First-principles data

Crystal	Symmetry	Method	Mean distance from Ge to its 4 nearest neighbours [Å]
SnGeSi₄	Cm	DFT-r2SCAN	2.469